Cs2PaO3 in Cmcm
functional: r2SCAN+rVV10
G-modulus: 14 GPa
tensile modulus: 37 GPa

Cd2SbI in I-42d
functional: r2SCAN+rVV10
G-modulus: 8 GPa
tensile modulus: 22 GPa

La3Al2O7 in I4/mmm
functional: r²SCAN
G-modulus: 107 GPa
tensile modulus: 271 GPa

Li2GaC3 in P-3m1
functional: r2SCAN+rVV10
G-modulus: 56 GPa
tensile modulus: 137 GPa